At the GFN1-xTB (tight binding) level, TiSi5C6 (space group P3m1) shows a mean atomic volume of 11.3 Å3/atom. According to PET-OMat-S (machine-learned potential), ScGa2AlN4 (space group P3m1) (+3.6% biaxial strain in the (0001) plane) has a mean atomic volume of 12.8 Å3/atom. At the vdW-DF-cx level, Hf2NbN3 (space group Immm) shows a mean atomic volume of 11.3 Å3/atom. At the PBEsol level, Ni2Al (space group P-3m1) (+4.5% uniaxial strain along [11-20]) shows a mean atomic volume of 11.3 Å3/atom. At the GFN1-xTB (tight binding) level, B4SbN3 (space group P-43m) shows a mean atomic volume of 8.7 Å3/atom. At the r2SCAN level, Pd2HgAg (space group C2/m) shows a mean atomic volume of 16.8 Å3/atom. According to PBE, AlGaAs2 (space group P-4m2) (-0.8% biaxial strain in the (001) plane) has a mean atomic volume of 23.6 Å3/atom. At the MACE-MPA-0 (machine-learned potential) level, Bi2Ga2Al2S9 (space group Pbam) shows a mean atomic volume of 23.6 Å3/atom.